r2SCAN+rVV10 predicts that phenol adsorbed on fluorinated α-Al2O3(0001), with 15.3 bridging F per nm² (coverage 0.73 per nm², intact) has a shortest nonbonded distance from adsorbate O to surface Al of 3.41 Å.